DFT results

1. TiGeSi(131) surface (Cmcm): r2SCAN surface energy σ 1.4 J/m^2
2. Cu5O4 (C2/m): r2SCAN+U largest atom-resolved magnetic moment 0.63 μB, saturation magnetisation μ_0M_s 0.00 T, energetic preference for ferromagnetism over the lowest-lying alternative ordering -48 meV per magnetic atom
3. Fe3CoB3 (Cmcm): r2SCAN (remark: the magnetic order is undecided) largest atom-resolved magnetic moment 2.84 μB, saturation magnetisation μ_0M_s 1.39 T, spin polarization ratio at the Fermi energy (absolute value) 7 %, energetic preference for ferromagnetism over the lowest-lying alternative ordering 1 meV per magnetic atom
4. B2 HfOs: HSE06 theoretical energy band gap 0.0 eV
5. Mo5Re3O24 (P1): r2SCAN+U bulk modulus 44 GPa
6. SrHfS4 (C2/m): r2SCAN+rVV10 ΔHf -1.6 eV/atom
7. PdSi3 (P63/mmc): r2SCAN ΔHf 0.1 eV/atom
8. CsKLiSb(0001) surface (P-3m1): r2SCAN ionization energy 1.3 eV
9. SrCoSb2S5 (Cmcm): r2SCAN theoretical energy band gap 0.5 eV
10. AuAs2P (I-42d), (111) surface: r2SCAN+rVV10 surface energy σ 0.5 J/m^2
11. MnBr2 (manganese(II) bromide) (P-3m1): r2SCAN+U+rVV10 average volume per atom 27 Å3/atom
12. Sb2Po2Te (R-3m): r2SCAN+rVV10 magnetic moment 0.0 Bohr magnetons per atom
13. Nb2Fe (I4/mmm): PBEsol largest atom-resolved magnetic moment 1.10 μB, saturation magnetisation μ_0M_s 0.18 T, spin polarization ratio at the Fermi energy (absolute value) 30 %, energetic preference for ferromagnetism over the lowest-lying alternative ordering 10 meV per magnetic atom
14. CsInTe2 (I4/mcm): HSE06 theoretical minimum vertical gap between the valence and conduction bands 2.42 eV
15. AuRuF7 (P21/m): HSE06+D3 average volume per atom 16 Å3/atom
16. K2Tl2Bi (C2/c): r2SCAN+rVV10 ΔHf -0.3 eV/atom
17. Na3Ru3Mo5O24 (P1): r2SCAN+U bulk modulus 98 GPa
18. Mn3Co3Ga2 (Pmmm): r2SCAN energy lowering from the most stable collinear to a spiral spin structure 0.0 meV per magnetic atom, share of the cost of twisting the spins removed by exchange frustration 30 %, angular deviation δθ from collinearity for the nearest twisted spin pair in the magnetic spiral 0.00 °, spin-spiral rotation angle per unit length 0 ° per nm
19. LaCuSiTe4 (P32): r2SCAN+rVV10 ΔHf -0.7 eV/atom
20. TiPt3Sb5 (P1): r2SCAN+rVV10 density ρ 10.34 g/cm³, E_hull (compound itself excluded from the hull) 82 meV/atom, cohesive energy per atom 4.70 eV/atom, electronic DOS g(EF) 0.09 per eV per atom
21. MnSc2HfSe6 (P-31c): r2SCAN+rVV10 magnetic moment 0.0 Bohr magnetons per atom
22. FeCo3(10-10) surface (P-6m2): r2SCAN surface energy σ 2.2 J/m^2
23. FeIn2O4(OH) (P3m1): r2SCAN+rVV10, by a search for non-collinear orders net magnetic moment (non-collinear calculation) 0.00 μB per formula unit
24. Co2Rh (Pnma): r2SCAN ΔHf 0.0 eV/atom